Simulation summary

According to PBEsol+SOC, V2GaO6 (space group C2/m) has a magnetization M of 0.11 μB/atom.

At the PBEsol level, FeTi2Te4 (space group C2/m) (on the lattice of FeCr2Te4) shows a magnetization M of 0.16 μB/atom.

According to rVV10, MnGeS4 (space group C2/m) has a magnetization M of 0.46 μB/atom.

At the r²SCAN level, Ti6Co5Ir (space group Immm) (-1% uniaxial strain along [010]) shows a magnetization M of 0.45 μB/atom.